amorphous InGaZnO4, O atom (neighbours Ga at 1.89 Å (which has 4 O), Ga at 2.05 Å (5 O), In at 2.32 Å (5 O), In at 2.35 Å (5 O); 2.8 Å from the defect) at an O vacancy (charge 0; the missing O was bonded to 3 In and 1 Zn; nearest metals Zn at 1.6 Å, In at 1.6 Å, In at 2.3 Å, In at 2.5 Å and Ga at 3.6 Å), 1 eV broadening, energy scale calibrated to ZnO's measured peak / LAK with a full core hole on r2SCAN geometries (remark: not checked against measurements; a learned potential made the glass) / absolute height of the 1st of 2 peaks in the oxygen K-edge absorption spectrum 1.29 Mb / cross section at the 2nd of 2 maxima in the O K-edge NEXAFS 0.65 Mb